Calculated properties

* Nb₂IrGa₃ (P6₃/mmc): DFT (r2SCAN) ħω_p (intraband, unscreened) 2.92 eV, minimum principal-axis bare plasma energy ħω_p,min 2.72 eV, lowest-energy plasmon 19.89 eV, solar absorptance of an opaque sample 44 %, visible light transmission (VLT) through a 10 nm film 22 %, spectral extent of optical hyperbolicity 0.00 eV